Computed values

sapphire (aluminum(III) oxide), substitutional Zr impurity at the Al site next to a substitutional N impurity at the O site, charge +1, spin 1/2, about C1 symmetry / PBEsol on HSE06 geometries / total spin population on the Al atoms: 0.01 electrons / total spin population on the N atoms: 0.73 electrons / total spin population on the O atoms: 0.25 electrons / total spin population on the Zr atoms: 0.02 electrons
aluminium nitride, substitutional Hf impurity at the Al site next to a substitutional B impurity at the Al site, charge 0, spin 1/2, about C1 symmetry / DD-PBE0 on HSE06 geometries / total spin population on the Al atoms: 0.28 electrons / total spin population on the B atoms: 0.03 electrons / total spin population on the Hf atoms: 0.40 electrons / total spin population on the N atoms: 0.30 electrons